Calculated properties

At the GGA-PBEsol level, a neutral In vacancy in Ca4InSb [P4/mmm] (24-atom cell) shows a density of states within about 0.4 eV of the Fermi level of 0.577 states/eV per atom.
According to r2SCAN meta-GGA, S substituting for Te in CuInTe2 [I-42d] (1 in 16) has a lattice constant a of 6.198 Å, a lattice constant c of 12.36 Å, a mean distance from the doped site to its 4 nearest neighbours of 2.441 Å and a change in volume per atom of -2.100 %.
According to r2SCAN meta-GGA, the (010) surface plane of PbK2SSe [P21/m] (8.6 Å thick film) has an electron affinity of 1.46 eV.
According to DFT-LDA, the (10-10) surface of KAg2 [P63/mmc] (14.9 Å film) has a work function of 1.95 eV.
According to DFT-LDA, the (100) surface plane of TiZrGeSi3 [C2] (6.5 Å thick film) has a work function of 4.34 eV.
According to r2SCAN meta-GGA, a (10-10)-oriented film of intermetallic ScPtSn (≈8 Å thick, Pt → Ni substitution at the outermost Pt sites) has a density of states within about 0.2 eV of the Fermi level of 0.832 states/eV per atom.
According to GGA-PBEsol, Al_Mn in indium copper manganese sulfide (In2CuMnS4) [I-42m] (substituted fraction x = 1/4) has a density of states within about 0.4 eV of the Fermi level of 0.357 states/eV per atom, a spin polarisation near the Fermi level of -42.04 %, a net spin moment of the cell of 11.6 μB and a largest spin moment on one atom of 3.703 μB.
At the HSE06 hybrid DFT level, neutral v_Te (next to 4 Tl and 2 Zr) in thallium zirconium telluride (Tl4ZrTe4) [C2/m] (27 atoms/cell) shows a calculated widest gap near the Fermi level of 0.946 eV and a calculated gap between filled and empty levels of 0.291 eV.
At the r2SCAN meta-GGA level, a neutral H interstitial in TiMnPd14 [P4/mmm] (32-atom cell) shows a largest shift of a host atom of 0.046 Å.
At the r2SCAN meta-GGA level, the (010) surface plane of bismuth(III) oxide [Pbcn] (5.2 Å thick film) shows an electron affinity of 1.86 eV.
At the HSE12s level, the (110) surface of BaCaZn [P4/nmm] (8.1 Å film) shows a work function of 2.61 eV.
At the r2SCAN meta-GGA level, Si_Sb (site 1 of 3) in Al2In2PSb3 [P1] (substituted fraction x = 1/12) shows a substitution energy of 1.37 eV.
At the r2SCAN+rVV10 level, the (10-11) surface of Ti2In2N [R-3m] (5.4 Å film) shows a density of states within about 0.2 eV of the Fermi level of 0.884 states/eV per atom.
At the MACE-MPA-0 (machine-learned potential) level, neutral Cu_Zr in intermetallic ZrAuCu4 [F-43m] (pure-element reservoirs, 24-atom supercell) shows a formation energy of 2.00 eV.
At the HSE06 hybrid DFT level, Al3GaC3 [Pm] shows an onset of strong absorption (10 per μm) of 4.080 eV, a reflectance at 589 nm of 22.83 %, a refractive index at 589 nm of 2.830, an extinction coefficient at 589 nm of 0.000, a refractive index at 193 nm of 2.764 and an extinction coefficient at 193 nm of 2.316.
At the PET-OMAD-S (machine-learned potential) level, neutral v_C in Nb3ZrCN3 [P3m1] (pure-element reservoirs, 32-atom supercell) shows a formation energy of 1.17 eV.
At the optB88-vdW level, Zn_Sn in hexagonal SnNi3 (substituted fraction x = 1/6) (remark: doubtful: the average over energy may be far from the value at the Fermi level itself, and can even change the other way) shows a density of states within about 0.4 eV of the Fermi level of 0.969 states/eV per atom.
At the GGA-PBEsol level, the (100) surface plane of intermetallic TaIrNiZn [I-4m2] (7.8 Å thick film) shows a density of states within about 0.2 eV of the Fermi level of 0.717 states/eV per atom.
According to HISS, a (110) film of Ta2WCu (about 9 Å thick, with Pt for the outermost Cu) has a work function of 5.13 eV.
At the r2SCAN+rVV10 level, Ga_Ge (site 2 of 3) in calcium copper aluminum germanide (Ca2Cu3AlGe4) [P-4m2] (with 25% gallium) shows a density of states within about 0.4 eV of the Fermi level of 0.280 states/eV per atom.
At the HSE06 hybrid DFT level, the (010) surface plane of dicopper tin trisulfide [Imm2] (11.4 Å thick film) shows an electron affinity of 4.54 eV.
At the r2SCAN meta-GGA level, Br_S (site 1 of 2) in Sn4AsSeS2 [P2/m] (substituted fraction x = 1/8) shows a density of states within about 0.4 eV of the Fermi level of 0.290 states/eV per atom.
At the DFT-LDA level, Au_Hg (site 2 of 2) in beryllium mercury telluride (BeHg3Te4) [Amm2] (substituted fraction x = 1/12) shows a calculated gap between filled and empty levels of 0.000 eV.
At the r2SCAN meta-GGA level, neutral v_Ta in titanium tantalum copper germanide (TiTaCu2Ge4) [P4mm] (32 atoms/cell) shows a mean outward shift of the defect site's first shell of neighbours of -0.042 Å and a largest shift of a host atom of 0.076 Å.